DFT results

| Crystal | Symmetry | System | Functional | Remark | Result |
|---|---|---|---|---|---|
| AlH3Cl* + RhCl2* → AlH2Cl* + RhHCl2* on RhAl(110) (Al/Rh termination) | - | - | harmonic transition-state theory on RPBE//rev-vdW-DF2 | only an estimate, as no saddle converged; further bonds break past the saddle | log10 of the forward rate constant in s⁻¹ at 200 °C, per site at unit coverages 4.6; log10 of the forward rate constant in s⁻¹ at 300 °C, per site at unit coverages 6.0; log10 of the forward rate constant in s⁻¹ at 400 °C, per site at unit coverages 7.0; log₁₀(k_−1/s⁻¹), reverse step, per site with θ = 1 for each reacting adsorbate, T = 300 °C 3.1 |
| cubic Mo (molybdenum) | Im-3m | freestanding [100]-oriented nanowire, 0.75 nm in diameter,, 9 atoms per repeat | r²SCAN | not checked against measurements; magnetic here, unlike the bulk, perhaps spuriously | per-atom excess energy E_exc vs. bulk (0 K) 1.647 eV per atom; excess energy per unit nominal surface area at 0 K 3.17 J m⁻² |
| clean (001) surface of monoclinic HfO2 | - | ordered monolayer of the amine C10H6F17N (R-NH2 → RNH2*, R = 1H,1H,2H,2H-perfluorodecyl), 3.79 molecules per nm², 1 per cell | rev-vdW-DF2 | this kind of calculation missed its lab check | z_max(molecules) − z_max(uncoated surface), excluding H atoms 14.2 angstrom |
| orthorhombic Rh8Sr3B6 | Fmmm | r2SCAN structure, axes a < b < c | LAK | - | Sharvin conductance per unit area through the (001) plane 0.300 ×10¹⁵ S/m²; Sharvin conductance per unit area through the (100) plane 0.333 ×10¹⁵ S/m²; Sharvin conductance per unit area through the (010) plane 0.289 ×10¹⁵ S/m²; Sharvin conductance per unit area through the (110) plane 0.320 ×10¹⁵ S/m²; Sharvin conductance per unit area through the (101) plane 0.341 ×10¹⁵ S/m²; Sharvin conductance per unit area through the (011) plane 0.326 ×10¹⁵ S/m² |
| amorphous InGaZnO4 of low density (5.24 g/cm³) | - | In atom (bonded to 5 O; 2.64 Å from the defect) at interstitial H (charge -1; as a hydroxyl; nearest metals In at 2.6 Å, In at 2.6 Å, Ga at 2.7 Å, Ga at 2.8 Å and In at 2.8 Å) | LAK on r2SCAN geometries | such values missed their lab check, which had only other elements; a learned potential made the glass; metals trap two of the electrons, and in HSE06 such forms are almost never as stable as charge +1 | nuclear quadrupole interaction constant C_Q(¹¹⁵In) 246 MHz |
| CpH on the Hf/N-terminated HfN(100) surface | - | - | RPBE//rev-vdW-DF2 | the same calculation in rev-vdW-DF2 missed its lab check on binding energies; the program warned about an electronic state | harmonic Gibbs free energy of adsorption at 10 Pa and 200 °C 0.69 eV; harmonic Gibbs free energy of adsorption at 10 Pa and 300 °C 0.97 eV; harmonic Gibbs free energy of adsorption at 10 Pa and 400 °C 1.24 eV |
| SiCl4 adsorbed on Si(100)-(2×1), with one Br on each dimer atom | - | coverage 0.85 per nm², intact | r2SCAN+rVV10 | - | substrate deformation energy E_def,sub 0.00 eV; deformation energy of the adsorbate 0.00 eV; interaction term of the adsorption energy, with adsorbate and surface in their deformed geometries -0.31 eV; non-local dispersion part of the adsorption energy -0.23 eV; zero-point energy change upon adsorption (ΔZPE) 0.01 eV; highest-frequency harmonic mode of the adsorbate 615 cm^-1 |
| a-Si3N4 with 4.3 NH2/nm² and 4.3 NH/nm² | - | reaction N-H* + Hf(MeCp)2Me2 → N-Hf(MeCp)2Me* + CH4 (Hf(MeCp)2Me2 = dimethylbis(methylcyclopentadienyl)hafnium), 2.33 nm² cell, gas at 10 Pa | transition-state theory on rev-vdW-DF2//r2SCAN+rVV10 | this method missed its lab check on sticking probabilities; its edge-sharing tetrahedra may be unusually reactive; one patch of a glass that a learned potential made; the slab has a lower form | log10 of the site-normalised net rate (s⁻¹) at 150 °C, parallel reactions not considered -6.4; log10 of the site-normalised net rate (s⁻¹) at 250 °C, parallel reactions not considered -5.8; log10 of the site-normalised net rate (s⁻¹) at 350 °C, parallel reactions not considered -5.3; log10 of the site-normalised net rate (s⁻¹) at 450 °C, parallel reactions not considered -5.0 |
| substoichiometric polar Pca2_1 HfO2 with uncompensated oxygen vacancies occupying 1.56% of the O sublattice | - | (111) film at +2% biaxial strain, Hf32O63 cell, single domain, axis 1 the long one and 3 along the polarization as counted from fluorite | r²SCAN | not checked against measurements | stiffness tensor element c44 89 GPa; stiffness tensor element c55 69 GPa; stiffness tensor element c66 117 GPa |
| 2L-SnS2 (antiparallel, AbC AcB → AbC BaC sliding) | - | under a vertical pressure of 2 GPa, sites lettered from the bottom, anions in capitals | rev-vdW-DF2 | not checked against measurements; sensitive to the choice of valence shells | energy per unit length of a shear soliton (FK model) 1.071 eV/nm; tensile DW energy (FK model) 1.734 eV/nm; FK-model width of a tensile domain boundary 3.88 nm |
| cubic yttrium(III) oxide | - | interstitial fluorine atom (F_i), in the lowest form on its migration path | HSE | a rival form or path lies close; not checked against measurements | lowest eigenvalue of the elastic dipole tensor in charge state -1, with the Fermi level at the VBM (positive for lattice expansion) 4.2 eV; middle principal elastic dipole moment at charge -1, Fermi level at VBM (sign convention: positive expands the crystal) 6.3 eV; P1 in the -1 charge state for EF = Ev (elastic dipole principal values ordered P1 ≥ P2 ≥ P3, positive for dilatation of the crystal) 6.3 eV |
| magnesium- and hafnium-codoped wurtzite Al0.75Sc0.25N, with 8.33% and 8.33% of cation sites occupied, respectively | - | stress-free, one quasi-random Al28Sc12Hf4Mg4N48 cell | r²SCAN | the same calculation in r2SCAN+rVV10 missed its lab check | k_t² 22.6 % |
| amorphous InGaO_x (In/Ga = 1/5) | - | In atom (neighbours O at 2.00, 2.02, 2.13, 2.22, 2.55 and 2.57 Å; nearest metal Ga at 3.17 Å), defect-free, quenched sample 2 | LAK ΔSCF on r2SCAN geometries | not checked against measurements; a learned potential made the glass | In 3d core-level binding energy shift relative to the In average in the defect-free film 0.07 eV |
| a single C adatom on W(110) | - | - | GGA-PBEsol | the same calculation in r2SCAN+rVV10 missed its lab check on barriers | minimum activation energy for surface diffusion by hopping 1.189 eV |
| cyclic C(CCH3)CHCHCHCH adsorbed on Si-terminated CoSi2(111) | - | - | RPBE//rev-vdW-DF2 | the same calculation in rev-vdW-DF2 missed its lab check | reaction energy of formation from gaseous CH4 and gaseous H2 9.53 eV |
| clean copper (111) surface | - | (cyclopentadienyl)tris(dimethylamido)hafnium adsorbed on a full inhibitor layer of CF3COOH (bound by CF3COOH → C2O2F3* + ½ H2; 6.1 per nm²), 1.48 nm² cell | transition-state theory on rev-vdW-DF2//r2SCAN+rVV10 | not checked against measurements; the adsorbed precursor is ionized, so this holds only at about one per cell; with estimated vibrations | activation energy of non-dissociative desorption at 250 °C (Arrhenius) 0.88 eV; log10 of the first-order rate constant for molecular desorption in s⁻¹ at 150 °C 8.6; log10 of the first-order rate constant for molecular desorption in s⁻¹ at 250 °C 10.7; log10 of the first-order rate constant for molecular desorption in s⁻¹ at 350 °C 12.0 |
| fluorite-type In2Au | - | - | RPBE | not checked against measurements | (ħω_p)² 47.8 eV² |
| F-covered SiO2(0001) (α-quartz, 9.7 F/nm²) | - | etch step (*O)2SiF2 + CHF3(g) → (*O)SiF3 + *OCHF2 (CHF3 breaking the Si-O back bond), 1.44 nm² cell | HSE06-D3(BJ)//r2SCAN+rVV10 with a CCSD(T) cluster correction | r2SCAN+rVV10 missed its lab check on barriers | intrinsic activation barrier (referenced to the adsorbed reactants) 3.30 eV; barrier height relative to the separated reactants 3.15 eV; reverse activation energy 1.82 eV; overall reaction barrier, taken as the greatest climb from any state to one after it 3.30 eV |
| an isolated pair of neutral Si and Sr atoms | - | lowest electronic state found, classical scattering by the repulsive part of the potential, by centre-of-mass energy | scalar-relativistic CCSD(T) | not checked against measurements | cross section for momentum transfer at an energy of 100 eV 4.00 Å²; cross section for momentum transfer at an energy of 300 eV 2.26 Å²; cross section for momentum transfer at an energy of 1000 eV 1.07 Å²; cross section for momentum transfer at an energy of 3000 eV 0.499 Å² |
| an O vacancy near the interface of amorphous Al2O3 on amorphous In3GaZn2O8 | - | 0.4 Å into the amorphous Al2O3 from interface 1 | HSE | one site in one model; one charge is only metastable; a lower structure may be missing; this method missed its lab check | +2/+1 trap level above the valence band edge of amorphous In3GaZn2O8 5.04 eV; +2/0 trap level above the valence band edge of amorphous In3GaZn2O8 3.93 eV |
| hydroxylated rutile SnO2(110) with 4.7 terminal and 4.7 bridging OH groups per nm² | - | reaction O-Sn(NMe2)3* → O-SnH(NMe2)2* + MeN=CH2 (β-hydride elimination; following O-H* + Sn(NMe2)4 → O-Sn(NMe2)3* + HNMe2; the grafted Sn is bonded to one O and one OH of the surface), 1.29 nm² cell | HSE06-D3(BJ)//r2SCAN+rVV10 | not checked against measurements; other bonds change too; sensitive to the slab's thickness | ΔE to the non-interacting products (reaction energy) 1.25 eV; surface reaction energy excluding product desorption 0.66 eV; desorption energy E_des (gaseous product) 0.59 eV |
| Al adatom on Al-terminated D019 Al3Y(10-11) | - | ideal cut, lowest-energy termination | RPBE + transition-state theory with r2SCAN vibrations | the same calculation in r2SCAN missed its lab check on pure metals' adatoms; this ideal face wouldn't be stable in equilibrium | log10 of the single-defect diffusivity transverse to [010] in cm² s⁻¹ at 300 °C -8.3 |
| gas-phase reaction Sr(OMe)2 → Sr(OMe) + OMe | - | - | PBE0-D3(BJ) | not checked against measurements | ΔH_diss(298 K) of the bond 353.5 kJ mol⁻¹; reaction entropy at 298 K and 1 bar 124 J/(mol K) |
| Ru substituting for W in amorphous Ta40W35Si25 | - | mean over sites | r²SCAN | not checked against measurements; a learned potential made the glass; only 2 sites gave a value; sites were chosen for an easy hop of the host's atom | binding energy to a neighboring W vacancy (positive = attractive) 0.17 eV; barrier to jump into a neighbouring W vacancy 1.28 eV; Ea(vacancy hop) − Ea(W self-hop), from barrier difference minus vacancy binding -0.44 eV |
| adsorbed gold cluster of 3 atoms on clean GaN(10-10) | - | lowest form found, unreacted with the surface | r2SCAN+rVV10 | this method missed its lab check; the flat form isn't level | binding energy per atom relative to isolated adatoms (positive = bound) 0.63 eV; energy cost of splitting off one atom as an isolated adatom 0.68 eV; energy per atom above the bulk-metal reference 0.89 eV; mean adsorption energy per atom relative to free atoms (positive = exothermic) 2.92 eV |
| amorphous oxide with a metal composition of In:Ga:Zn = 3:1:2 | - | Zn atom (bonded to 4 O at 1.95 to 2.01 Å), defect-free, quenched sample 5 | LAK on r2SCAN geometries | such values missed their lab check; a learned potential made the glass; the sign means little, as η is near 1 | C_Q(⁶⁷Zn) -12.3 MHz |
| isolated system of one neutral strontium atom and one neutral tungsten atom | - | lowest electronic state found, head-on collision, by centre-of-mass energy | scalar-relativistic PBE0 | not checked against measurements; lacks spin-orbit coupling, which matters here | distance of closest approach r0 at E = 1 eV 2.255 angstrom; distance of closest approach r0 at E = 3 eV 2.000 angstrom; distance of closest approach r0 at E = 10 eV 1.707 angstrom; distance of closest approach r0 at E = 30 eV 1.465 angstrom; distance of closest approach r0 at E = 100 eV 1.184 angstrom |
| amorphous oxide with a metal composition of In:Ga:Zn = 10:1:1 | - | O atom (bonded to 4 In at 2.05 to 2.30 Å), defect-free, quenched sample 4 | r2SCAN with semicore states | such values missed their lab check; a learned potential made the glass | nuclear quadrupole coupling constant C_Q of ¹⁷O 1.81 MHz |
| dissociation of an isolated GeH2(OH2) molecule into GeH(OH2) and H⁻ upon capture of a free electron | - | - | CCSD(T)//ωB97X-D3(BJ) | not checked against measurements | thermochemical reaction threshold ΔE(0 K) 2.28 eV |
| hexagonal Ru (ruthenium metal) | P63/mmc | freestanding (11-20) thin film (t = 0.68 nm), 5 atomic layers, 300 K, current along [0001] | RPBE on rescaled r2SCAN geometries | not checked against measurements; functionals differ widely on its moments | ballistic-limit G/W (chemical potential shift Δμ = -0.2 eV) 10.9 G₀/nm; ballistic-limit G/W (chemical potential shift Δμ = -0.1 eV) 11.8 G₀/nm; ballistic-limit G/W (chemical potential shift Δμ = +0.1 eV) 11.5 G₀/nm; ballistic-limit G/W (chemical potential shift Δμ = +0.2 eV) 12.4 G₀/nm |
| amorphous WO3 slab with a surface OH density of 4.1 per nm², modeling the native oxide on tungsten | - | reaction Ru(tmm)(CO)3 → Ru(tmm)(CO)2* + CO (Ru(tmm)(CO)3 = tricarbonyl(trimethylenemethane)ruthenium) at a full inhibitor layer of (dimethylamino)trimethylsilane (bound by SiMe3(NMe2) + H* → SiC3H9* + C2H7N; 2.7 per nm²), less one molecule per cell,, 1.46 nm² cell, gas at 10 Pa | transition-state theory on HSE06-D3(BJ)//r2SCAN+rVV10 | not checked against measurements; one patch of a glass that a learned potential made; with estimated vibrations | Arrhenius activation energy for product desorption into the gas phase at 250 °C 0.15 eV; log10 k_des (k_des in s⁻¹) for the gaseous product at 250 °C 12.6 |
| Ir(111)-(2×2) with 0.25 ML of O in fcc sites | - | Ta atom (in Cl4Ta; bonded to 4 Cl, and to O and 2 Ir of the surface) of reacted TaCl5 (split into Cl4Ta (on Ir and O) and Cl (on Ir)), coverage 0.98 per nm² | r2SCAN on r2SCAN+rVV10 geometries | other products may be lower | net Bader charge of the tantalum atom in the ground state 2.32 e; Ta Bader charge (core-hole state, incl. hole charge) 1.91 e; screening electrons gained by the adsorbate with the core hole (Bader count, which overstates charge transfer) 1.20 |